Simulation summary

monoclinic Al3Cu2CoCa3Sr3 [Cm] / HSE12 / mean atomic volume: 31 Å³ per atom